Task: estimate the r²SCAN result for In4Pd5Ni [No. 12].
Answer: bulk modulus 113 GPa

Q: What does GFN1-xTB (tight binding) give for Nb5Se2 [I4/mmm] (remark: doubtful: it relaxed to a cell whose proportions differ from the given one's by over 8%)?
A: The bulk modulus is 82 GPa.

Q: What does HISS give for Pt2PdMg4 [No. 166]?
A: The bulk modulus is 92 GPa.

Task: estimate the PET-OMat-S (machine-learned potential) result for FeCrB4 [No. 191].
Answer: bulk modulus 249 GPa

Q: What does GGA-PBEsol give for VMnIrRh [Pmmm] (remark: doubtful)?
A: The bulk modulus is 264 GPa.

Q: What does PET-OMat-S (machine-learned potential) give for Pt4Pd4Mg [No. 139]?
A: The bulk modulus is 180 GPa.

Q: What does SevenNet-l3i5 (machine-learned potential) give for InNi4Lu2Si3 [No. 115]?
A: The bulk modulus is 135 GPa.

Task: estimate the GGA-PBEsol result for AlCr2VB4 [No. 47].
Answer: bulk modulus 260 GPa

Q: What does GGA-PBEsol give for CsBiS2 [R3m] (on the lattice of CsBiSe2)?
A: The bulk modulus is 23 GPa.

Q: What does SevenNet-l3i5+D3(BJ) (machine-learned potential) give for C14H20AuF12N2O2 [No. 13]?
A: The bulk modulus is 7 GPa.

Q: What does PET-OMat-S (machine-learned potential) give for Ga2Cu2Dy [No. 139]?
A: The bulk modulus is 91 GPa.

Q: What does EAM (force field) give for Au6CoPd [No. 139]?
A: The bulk modulus is 175 GPa.

Q: What does PET-OMat-S (machine-learned potential) give for Au5Mn [No. 12]?
A: The bulk modulus is 127 GPa.

Q: What does PET-MAD-S 1.6+D3(BJ) (machine-learned potential) give for HgB2C8N8 [P-3m1]?
A: The bulk modulus is 13 GPa.

Task: estimate the PET-OMat-S (machine-learned potential) result for Ti2Au3 [Cmcm].
Answer: bulk modulus 140 GPa

Task: estimate the rVV10 result for SnTa2TiS8 [No. 10].
Answer: bulk modulus 40 GPa

Q: What does rVV10 give for Ti2Br5F [No. 38]?
A: The bulk modulus is 16 GPa.

Q: What does HSE06 give for Ti2HfB4 [No. 71]?
A: The bulk modulus is 240 GPa.

Task: estimate the rev-vdW-DF2 result for GaBr2 [C2/m].
Answer: bulk modulus 13 GPa

Task: estimate the GGA-PBEsol result for AlHg2La [No. 225].
Answer: bulk modulus 70 GPa

Q: What does Stillinger-Weber (force field) give for HgCd2S2Te [No. 8]?
A: The bulk modulus is 55 GPa.

Q: What does MACE-MPA-0 (machine-learned potential) give for Zn5MgBaP2 [No. 123]?
A: The bulk modulus is 52 GPa.

Task: estimate the PET-OMAD-S (machine-learned potential) result for MgZnSe2 [No. 26].
Answer: bulk modulus 53 GPa

Task: estimate the HSE06 result for Pb3H4Br2 [P-3m1].
Answer: bulk modulus 10 GPa